formula & symmetry & functional & remark & result \\
\hline
Mg7OsBe8Si16P32 & P1 & r2SCAN & - & largest local moment 0.51 Bohr magnetons; saturation magnetic polarisation Js 0.00 T; energy of the lowest non-ferromagnetic order relative to the ferromagnetic state -3 meV per magnetic atom \\
IrOsHf₂ & Fm3̄m & r²SCAN+rVV10 & - & largest local moment 0.34 Bohr magnetons; saturation magnetic polarisation Js 0.09 T; unsigned degree of spin polarisation at EF 20 %; energy of the lowest non-ferromagnetic order relative to the ferromagnetic state 5 meV per magnetic atom \\
PtY₄S₂ & Cmcm & r²SCAN+rVV10 & the magnetic order is undecided & largest local moment 0.04 Bohr magnetons; saturation magnetic polarisation Js 0.03 T; unsigned degree of spin polarisation at EF 6 % \\
VTa₈Tm₇C₁₆ & P1̄ & r2SCAN & 4f moments left out & largest local moment 0.70 Bohr magnetons; saturation magnetic polarisation Js 0.00 T; unsigned degree of spin polarisation at EF 0.00 %; energy of the lowest non-ferromagnetic order relative to the ferromagnetic state -9 meV per magnetic atom \\